Simulation summary

Compound & Case & Theory & Remark & Result \\
\hline
methylated a-SiO$_{2}$ representing SiOCH, with surface densities of 2.8 nm⁻² for Si-CH$_{3}$ and 1.4 nm⁻² for OH & reaction O-H* + Ru(tmm)(CO)3 → O-Ru(CO)3(tmm·H)* (Ru(tmm)(CO)3 = tricarbonyl(trimethylenemethane)ruthenium) at a full inhibitor layer of pivalic acid (bound by tBuCOOH + OH* → C5H9O2* + H2O; 0.7 per nm²), lateral cell area: 1.45 nm² & r²SCAN+rVV10 & one patch of a glass that a learned potential made; the slab may have a lower form & Bader charge of the reacting O atom at the transition state -1.47 e; Bader charge of the reacting H atom at the transition state 0.60 e; Bader charge of the reacting Ru atom at the transition state 0.95 e; Bader charge of the reacting C atom at the transition state -0.14 e \\
OH-terminated amorphous HfO$_{2}$ (6.7 OH nm⁻²) & reaction O-H* + Hf(NMe2)4 → O-Hf(NMe2)3* + HNMe2 (Hf(NMe2)4 = tetrakis(dimethylamido)hafnium) at a full inhibitor layer of methanesulfonic acid (bound by MeSO3H + OH* → CH3SO3* + H2O; 4.2 per nm²), less one molecule per cell,, lateral cell area: 1.19 nm² & r²SCAN+rVV10 & an unconfirmed saddle; one patch of a glass that a learned potential made; the reference layer relaxed to a lower form & Bader charge of the reacting O atom at the transition state -1.34 e; Bader charge of the reacting H atom at the transition state 0.41 e; Bader charge of the reacting Hf atom at the transition state 2.51 e; Bader charge of the reacting N atom at the transition state -1.13 e \\
OH-terminated amorphous Al$_{2}$O$_{3}$ (7.2 OH nm⁻²) & reaction Mo(CO)6 → Mo(CO)5* + CO at a full inhibitor layer of acetylacetone (enol) (bound by Hacac + OH* → C5H7O2* + H2O; 3.6 per nm²), less one molecule per cell,, lateral cell area: 1.11 nm² & r²SCAN+rVV10 & one patch of a glass that a learned potential made; the slab has a lower form & Bader charge of the reacting O atom at the transition state -1.36 e; Bader charge of the reacting Mo atom at the transition state 1.45 e; Bader charge of the reacting C atom at the transition state 1.18 e \\